First-principles data

RPBE//r²SCAN+rVV10 run on hydroxylated (101) surface of α-cristobalite SiO2 with 4.9 single silanol groups nm⁻², etch step (*CH2)2(*O)SiF + H(g) → (*CH2)(*O)SiF• + *CH3 (H• breaking the Si-C back bond, from the C side; CH2 in place of two of the site's O neighbours), cell area 1.63 nm² (remark: r2SCAN+rVV10 missed its lab check on barriers; semilocal DFT tends to lower or remove radicals' barriers; the product probably lies well above its usual form) finished: activation energy of the reverse reaction = 1.21 eV
r²SCAN run on Si (silicon) (space group Fd-3m, #227), (100) equi-biaxial tensile straining with free Poisson relaxation perpendicular to the plane finished: average in-plane true stress at 12% biaxial strain = 14.7 GPa, average in-plane true stress at 14% biaxial strain = 15.9 GPa, average in-plane true stress at 16% biaxial strain = 16.7 GPa, average in-plane true stress at 18% biaxial strain = 17.0 GPa, average in-plane true stress at 18.5% biaxial strain = 17.0 GPa, average in-plane true stress at 19% biaxial strain = 16.9 GPa
HSE run on monoclinic hafnium oxide, F–N complex (F(O)–N(O)), charge +1, spin 1/2, on the O site with 3 Hf at a mean 2.08 Å and the O site with 3 Hf at a mean 2.08 Å, about C1 symmetry, nucleus: N with 3 Hf at 2.10 to 2.18 Å, part of the defect and with the most spin (remark: this charge is never the stable one) finished: smallest-magnitude principal value of the ¹⁴N hyperfine tensor = -19.4 MHz, ¹⁴N A-tensor eigenvalue of intermediate magnitude = -20.1 MHz, largest-magnitude principal value of the ¹⁴N hyperfine tensor = 88.8 MHz, part of the ¹⁴N hyperfine constant a_iso due to core-electron spin polarization = -36.3 MHz
HISS run on β-silicon nitride (space group P6_3/m, #176), substitutional As on the N site, N site in a shell of 3 Si, mean radius 1.74 Å, charge states -3 and -4 with net moments of 1 μB and 0 μB respectively (remark: it has rearranged away from the named sites; one charge is never the lowest (negative U); an unsure charge correction; such barriers missed their lab check, and real ones can be far lower) finished: classical barrier for electron capture at charge state -3 (configuration-coordinate diagram) = 0.00 eV, non-radiative electron-capture barrier by Marcus theory, starting from charge state -3 = 0.00 eV
GGA-PBEsol run on NiAl (space group Pm-3m), in compression along [100], other stresses relaxed finished: true stress in compression at 0.8% strain = 0.92 GPa, true stress in compression at 2% strain = 2.44 GPa, true stress in compression at 4% strain = 5.53 GPa, true stress in compression at 6% strain = 9.33 GPa, true stress in compression at 8% strain = 14.0 GPa, true stress in compression at 10% strain = 19.6 GPa
DD-RSH-CAM run on GaAs (gallium arsenide), interstitial W (remark: a lower state may be missing; this method missed its lab check on levels) finished: free-to-bound emission linewidth at 300 K (hole capture in charge state 0) = 0.23 eV
r²SCAN run on HfZrO4 (space group Pc), Fe migration by the interstitial mechanism, an ordered alloy, path: the lowest for long-range travel along one line, charge 0 (remark: a rival form or path lies close; the supercell may bias an open shell's anisotropy; not checked against measurements) finished: energy barrier to migration with the cell volume changed hydrostatically by -1.5% = 1.782 eV, energy barrier to migration with the cell volume changed hydrostatically by +1.5% = 1.702 eV, diffusion barrier at -2% equibiaxial strain in the (001) plane = 1.909 eV, diffusion barrier at +2% equibiaxial strain in the (001) plane = 1.552 eV, hopping barrier at ε = -1% under uniaxial stress σ ∥ [100] = 1.797 eV, hopping barrier at ε = +1% under uniaxial stress σ ∥ [100] = 1.687 eV
PBEsol on HSE06 geometries run on 3C-silicon carbide (space group F-43m, #216), substitutional B on the C site, 3C polytype, charge +1, spin 1, about C3v symmetry, nucleus: Si with 3 C at 1.86 to 1.88 Å and 1 B at 2.02 Å, 2.02 Å from the atom with the most spin, mean of 3 alike (remark: the ground state is unsure; the isotropic part lacks core polarization) finished: ²⁹Si a_iso = -4.08 MHz, ²⁹Si dipolar hyperfine coupling T (A∥ = a_iso + 2T) = -7.17 MHz
r²SCAN run on amorphous InGaZnO4 with a low mass density of 5.24 g cm⁻³, O atom (bonded to 2 Ga and 1 Zn; 2.78 Å from the defect) at an O vacancy (charge +2; the missing O was bonded to 2 Ga and 1 Zn; nearest metals Ga at 2.3 Å, Ga at 2.8 Å, Zn at 3.4 Å and In at 4.0 Å) (remark: not checked against measurements; a learned potential made the glass; without the cell's charged background, about 0.2 eV higher per unit of positive charge; with the core hole its sign may differ) finished: initial-state ΔBE(O 1s) vs. the O mean in the defect-free film = 0.88 eV, O 1s binding energy shift in the initial-state approximation, relative to the same atom without the defect = 0.77 eV
r²SCAN run on calcium-doped ZrO2 in the polar Pca2_1 phase, Ca on 3.12% of cation sites with compensating V_O on 1.56% of O sites, (001) thin film under +1% biaxial strain, one quasirandom Zr31CaO63 supercell (remark: not checked against measurements) finished: ε_r^S (static, mean) = 27.1, static dielectric constant normal to the film at fixed strain = 29.4, ⟨ε_∞⟩ = 4.96, static dielectric tensor component ε_11 at fixed strain, with 1 along the long axis a = 22.4, low-frequency dielectric constant along [010], clamped cell = 29.4, clamped static relative permittivity along the polar axis c = 29.4
rev-vdW-DF2 run on SiFI* → SiF* + I* on the Si-terminated CoSi2(111) surface finished: d(Si–I) at the transition state for the bond being cleaved = 3.52 angstrom, rigid-slab imaginary frequency at the first-order saddle point, given as a positive number = 113 cm⁻¹, total net Bader charge of the adsorbed species in the TS geometry = -0.08 e, ΔZPE‡ (forward) = -0.02 eV
ωB97M-V/SMD//B3LYP-D4 with no outer waters run on aqueous [Ga(H2PO2)(H2O)5]²⁺, octahedral, singlet, ligand bound by 1 O; ligand, in any protonation state: hypophosphite finished: Wiberg index of the gallium–oxygen bond to the ligand = 0.53, lowest Ga–OH2 Wiberg bond index = 0.38, highest Wiberg bond index (WBI) between Ga and a coordinated water molecule = 0.42
rev-vdW-DF2 run on CH3NC on Mo(110) (remark: this method missed its lab check) finished: formation energy relative to CH4(g), NH3(g) and H2(g) = 1.13 eV
LAK on r²SCAN geometries run on InGaZnO4 (space group R3m) doped with 1.4×10²¹ cm⁻³ Ca on 11.1% of the Zn sites, Ga and Zn ordered into separate layers, periodic impurities in the neutral charge state, lattice vectors from r2SCAN before doping, SOC off (remark: not checked against measurements) finished: no. of free carriers per dopant (host conduction or valence band) = 0.00
PBEsol + Boltzmann transport with a constant mean free path run on TiNi2Cu (space group Pmmn, #59), DFT-r2SCAN optimised structure, a_0 < c_0 < b_0 (remark: the same calculation in r2SCAN missed its lab check; so anisotropic that a polycrystal's value can lie far from the mean) finished: ordinary Hall coefficient R_0 at 295 K in a weak field parallel to a (negative for electron-like carriers) = 2.02 ×10⁻¹⁰ m³/C, ordinary R_H (B ∥ b, B → 0, 295 K) = -0.224 ×10⁻¹⁰ m³/C, low-field ordinary Hall coefficient R_H at 295 K for B ∥ c = 0.745 ×10⁻¹⁰ m³/C, directionally averaged low-field Hall coefficient R_0 at T = 295 K = 0.847 ×10⁻¹⁰ m³/C
r²SCAN run on amorphous oxide with a metal composition of In:Ga:Zn = 4:2:3, O atom (bonded to 3 In and 1 Zn; 2.97 Å from the defect) at interstitial H (charge +1; as a hydroxyl; nearest metals Zn at 2.3 Å, Zn at 2.4 Å, Zn at 2.8 Å, In at 2.9 Å and Zn at 2.9 Å) (remark: not checked against measurements; a learned potential made the glass; without the cell's charged background, about 0.2 eV higher per unit of positive charge; with the core hole its sign may differ) finished: initial-state ΔBE(O 1s) vs. the O mean in the defect-free film = 0.20 eV, O 1s binding energy shift in the initial-state approximation, relative to the same atom without the defect = -0.09 eV